r2SCAN predicts that an O atom (neighbours Zn at 1.97 Å (which has 4 O), In at 2.17 Å (6 O), Zn at 2.22 Å (5 O), In at 2.26 Å (6 O); 2.48 Å from the defect) with the most spin in its sphere at interstitial H (charge 0; as H on metal; nearest metals Zn at 1.7 Å, Zn at 1.8 Å, Ga at 2.9 Å, Zn at 3.4 Å and Zn at 3.5 Å) in a-InGaZnO₄ cooled at a rate of 3 × 10¹² K/s (remark: a learned potential made the glass; this form is never the stable one in HSE06) has a spin-up minus spin-down s-electron count in the atomic PAW sphere of 0.005 electrons and a p component of the local spin magnetization in the PAW sphere of 0.183 electrons.